single Co adatom on one pseudomorphic layer of Ag grown on Ru(0001) by r2SCAN+rVV10 (remark: the added element's arrangement is assumed) -> distance to the nearest Ag atom (at the easiest hop's saddle) 2.52 Å, height above the clean surface's outermost atom (at the easiest hop's saddle) 2.00 Å, Bader charge (at the easiest hop's saddle) 0.24 e, magnitude of its Hirshfeld spin moment (at the easiest hop's saddle) 2.18 μB
Al/Ni-terminated NiAl(110) with adsorbed Al(C2H5)2 by RPBE//rev-vdW-DF2 (remark: the same calculation in rev-vdW-DF2 missed its lab check) -> formation energy (against Al(s), CH4(g) and H2(g)) 2.72 eV
single Ag atom on free-standing monolayer 1H-MoS2 with a V_MoS3 vacancy complex (one Mo and three neighbouring S, cut from the upper face), at the first-order saddle point of the penetration path by r2SCAN+rVV10 -> deformation energy of the sheet 1.00 eV
amorphous SiO2 after drying, with 1.4 free OH/nm² and exposed, strained Si centers, surface Si atom (bonded to 3 O, and to C of the adsorbate; 1.2 Å below the adsorbate-free surface's top heavy atom) beside reacted 3-hexyne (inserted into a surface Si-O bond), adsorbed at an areal density of 0.69/nm² by PBEsol ΔSCF on r2SCAN+rVV10 geometries (remark: its lab check passed, but had no case like this; one small patch, and a learned potential made the glass; the surface is metastable, as it has a lower form; other products may be lower) -> core-level Si 2p3/2 binding energy (from the vacuum level of the adsorbate-free surface, calibrated to one measured line) 107.89 eV, core-level Si 2p3/2 binding-energy shift (relative to the substrate's own line) -0.68 eV
dissociation of adsorbed Si2H6 into 2 adsorbed SiH3 on the Si-terminated tetragonal WSi2(112) surface by r2SCAN+rVV10//rev-vdW-DF2 (remark: the same calculation in rev-vdW-DF2 missed its lab check) -> activation barrier from the adsorbed reactant 0.49 eV, energy of the transition state relative to the gas-phase reactant 0.11 eV
gallium nitride (GaN), La atom occupying a Ga lattice site (LaGa), using elemental reference phases for the atomic chemical potentials by HSE (remark: a hybrid suits this metal reservoir poorly; not checked against measurements) -> formation energy with Fermi level in mid gap 0.61 eV, most stable charge with Fermi level in mid gap 0.00 e, formation energy with Fermi level at valence band top (charge +1) 0.55 eV, formation energy with Fermi level at valence band top (charge 0) 0.61 eV
gas-phase EI fragmentation pathway AlF(NH2)2 + e⁻ → [AlF(NH2)]⁺ + NH2 + 2e⁻ by r2SCAN-D4//ωB97X-D3(BJ) (remark: not checked against measurements) -> thermochemical threshold energy at 0 K 12.07 eV
gaseous Pd(PMe3), name: (trimethylphosphine)palladium by CCSD(T)//ωB97X-D3(BJ) (remark: not checked against measurements) -> vertical ionization energy 7.01 eV, adiabatic ionization energy 6.85 eV
thermal ALD of NbSi2 on Si-terminated NbSi2(10-12) from NbCp(CO)4, then Si3H8, doses: 10 Pa for 2 s then 100 Pa for 10 s, with 5 s purges by a mean-field microkinetic model on rev-vdW-DF2 (worse than guessing on published processes) (remark: this model missed its lab check; the model has no sink for the precursor's carbon, so any that stays limits growth; saturation is unsure, as dense layers rebuild the surface; no growth of NbSi2, with solid SiC favoured; that may be false, as this functional puts deposition too far uphill) -> net Nb growth per cycle (400 °C) 0.00 atoms/nm², net Si growth per cycle (400 °C) 0.00 atoms/nm²
amorphous Al2O3 with 7.2 OH/nm², reaction MoF6 → MoF5* + F* at a full inhibitor layer of bis(dimethylamino)dimethylsilane (bound by SiMe2(NMe2)2 + H* → SiC4H12N* + C2H7N; 1.8 per nm²), A = 1.11 nm², P = 10 Pa by transition-state theory on HSE06-D3(BJ)//r2SCAN+rVV10 (remark: not checked against measurements; from a constrained structure, not a true saddle; its electronic state is in doubt; one patch of a glass that a learned potential made; other bonds change too; the slab has a lower form; the top may be a constrained point on the way into the layer; with estimated vibrations) -> log10 of the reaction probability per collision (400 °C) -3.5
F-43m SiGe containing 3.7×10²⁰ cm⁻³ of B_Si defects (1.56% of Si sites), ordered alloy supercell, periodic charge-neutral doping, pristine r2SCAN lattice constants, SOC not included by TASK on r2SCAN geometries (remark: the same calculation in HSE06 missed its lab check) -> calculated change in the band gap on doping (between the host-like band edges) -0.014 eV
non-crystalline InGaZnO4, O atom (bonded to 1 In, 2 Ga and 1 Zn; 2.73 Å from the defect) at an O vacancy holding two H (charge 0; as two H on metals; the missing O was bonded to 2 In, 1 Ga and 1 Zn; nearest metals In at 2.1 Å, Zn at 2.2 Å, Ga at 2.3 Å, In at 2.6 Å and Zn at 3.0 Å) by LAK on r2SCAN geometries (remark: such values missed their lab check; a learned potential made the glass) -> quadrupole coupling C_Q of ¹⁷O -2.83 MHz
4H-silicon carbide, native Si interstitial (Si_i), total magnetic moment 1 μB for q = +3 and 0 μB for q = +2 by r²SCAN (remark: one charge is never the lowest (negative U); such barriers missed their lab check, and real ones can be far lower) -> Marcus capture barrier (electron capture at charge +3) 2.21 eV, classical capture barrier from the configuration-coordinate curves (hole capture at charge +2) 0.02 eV, Marcus capture barrier (hole capture at charge +2) 0.02 eV
Ge(001)-2×1, otherwise covered with H, at −3.0% in-plane strain, reaction Cl* + H* → HCl(g) (recombinative desorption) with one atom from each of two neighbouring top atoms that aren't dimerised (GeH-Cl and GeH-H), 2.41 nm² surface cell by r2SCAN+rVV10 -> Cl-H distance at the transition state (a bond that the reaction forms) 1.47 Å, Ge-H distance at the transition state (a bond that the reaction breaks) 1.92 Å, Ge-Cl distance at the transition state (a bond that the reaction breaks) 2.85 Å, lower bound on the transition state's imaginary frequency 468 cm-1
Ti at the Σ5 (210)[001] symmetric tilt grain boundary in fcc Cu, one solute atom per 0.86 nm² by r²SCAN (remark: this method missed its lab check) -> segregation energy from a substitutional site in bulk Cu (negative if bound) (most stable site) -0.39 eV
bare TiN(100), surface Ti atom (bonded to 5 N, and to N of the adsorbate; 0.1 Å below the adsorbate-free surface's top heavy atom) beside intact adsorbed Hf(NMe2)4, coverage 0.86 per nm² by RPBE ΔSCF on r2SCAN+rVV10 geometries (remark: its lab check passed, but had no case like this; its calibration, in a metal, may not carry over) -> core-level Ti 2p3/2 binding energy (from the Fermi level, calibrated to one measured line) 454.64 eV
Ta at the Σ11 (332)[1-10] symmetric tilt grain boundary in bcc Mo, one solute atom per 0.93 nm² by r²SCAN (remark: only its sign was checked against measurements) -> Rice-Wang change in the work of separation per solute atom (negative if embrittling) (solute left where the cleavage finds it) 0.29 eV, change in the work of separation per area (solute left where the cleavage finds it) 0.05 J/m²
the product complex of the gas-phase ligand exchange NbF5 + AlH3 → NbHF4 + AlH2F, singlet by ωB97M-V//ωB97X-D3(BJ) (remark: not checked against measurements) -> enthalpy at 298 K relative to the separated reactants -146.3 kJ/mol
rutile tin dioxide (P42/mnm, no. 136), vacancy–H defect pair (V_Sn–H_i), charge -2, spin 1/2, about C1 symmetry, nucleus: Sn with 6 O at 1.95 to 2.09 Å, 4.74 Å from the atom with the most spin by HSE (remark: the isotropic part lacks core polarization) -> isotropic ¹¹⁹Sn hyperfine coupling a 12.2 MHz, axial ¹¹⁹Sn hyperfine coupling b (A∥ = a + 2b) -0.91 MHz
gaseous Ru(CO)2⁺, doublet, cation of: dicarbonylruthenium by ωB97M-V//ωB97X-D3(BJ) -> electronic energy of the quartet relative to the doublet 0.28 eV
adsorbate-free β-Mo2N(001), surface Mo atom (bonded to 3 N; 0.3 Å below the surface's top heavy atom; one of 8 alike) by r2SCAN on r2SCAN+rVV10 geometries -> Bader charge of Mo (ground state) 0.92 e, Bader charge of Mo (with the core hole, counting its charge) 0.52 e
an O vacancy with 2 N in place of 2 O beside it near the interface of amorphous SiO2 on amorphous InGaZnO4 (model 2), 3.2 Å into the amorphous InGaZnO4 from interface 1 by HISS (remark: one site in one model; the glass itself may hold the carrier; a nearby site is lower; a lower state of another sort isn't counted; the defect moves or rebonds away from this site; includes a wider rearrangement of the stack; an unsure charge correction; the same calculation in HSE06 missed its lab check) -> transition level above valence band of amorphous InGaZnO4 (+4/0) 2.88 eV
cubic perovskite strontium titanate, Mo interstitial (Mo_i) by HSE (remark: a lower state may be missing; less sure for a partly filled d or f shell; the host's gap is unsure; this method missed its lab check) -> transition level above valence band (+5/+4) 2.12 eV, transition level below conduction band (+5/+4) 1.22 eV, transition level above valence band (+4/+2) 2.62 eV, transition level below conduction band (+4/+2) 0.71 eV, transition level above valence band (+2/+1) 2.83 eV, transition level below conduction band (+2/+1) 0.50 eV
amorphous 1:3:2 indium-gallium-zinc oxide, Ga atom (bonded to 5 O; 3.87 Å from the defect) at interstitial H (charge +1; as a hydroxyl; nearest metals Zn at 2.4 Å, Zn at 2.5 Å, Ga at 2.6 Å, Zn at 2.7 Å and In at 2.7 Å) by r²SCAN (remark: such values missed their lab check; a learned potential made the glass) -> quadrupole coupling C_Q of ⁷¹Ga -19.6 MHz, field-gradient asymmetry η 0.61